compound	system	functional	remark	Cu 2p3/2 BE (vs. E_F, one-point calibration to experiment) [eV]	Cu 2p3/2 CLS relative to the substrate component [eV]	initial-state component of the Cu 2p3/2 binding energy shift with respect to the substrate line [eV]	Cu 2p3/2 XPS shift due to final-state effects, measured from the substrate's own peak [eV]
bare Cu(100) slab	surface Cu atom (bonded to 8 Cu, and to Mo of the adsorbate; level with the adsorbate-free surface's top heavy atom) beside reacted MoO2Cl2 (split into ClMoO2 (on Cu) and Cl (on Cu)), at a coverage of 0.99/nm²	r²SCAN ΔSCF on r²SCAN+rVV10 geometries	its lab check passed, but had no case like this; other products may be lower	932.89	0.09	0.30	-0.21